Calculated properties

According to r2SCAN meta-GGA, hydrogen interstitial in low-density a-InGaZnO4 with a density of 5.24 g cm⁻³ (O–(3 In, 1 Ga) sites, mean value) (remark: a learned potential made the glass; not checked against measurements) has an energy relative to the average O site (charge +1) of 0.26 eV.